When Zn₂Lu₂AlGaSe₂Te₆ in P1 is calculated with HSE06, the ΔE_mix vs. P1 ZnLuAlSeTe₃ and P1 ZnLuGaSeTe₃ is 0.016 meV/atom.